Computed values

formula & case & theory & remark & IR intensity per cell summed over both in-plane directions [km/mol] \\
\hline
α-cristobalite SiO$_{2}$(101) surface with 4.9 single silanol groups per nm² & band of the rock of CH3 bonded to Si (the highest in wavenumber of 3 such; 3 modes per cell) at the reacting site before the step O-SiMe3* + ZrCl4 → O-ZrCl3* + SiMe3Cl (earlier: SiMe3(NMe2) binds at O-H and loses NMe2 as HNMe2), in-plane cell area of 1.6 nm² & DFT-PBEsol & not checked against measurements; rough, from few k-points & 370 \\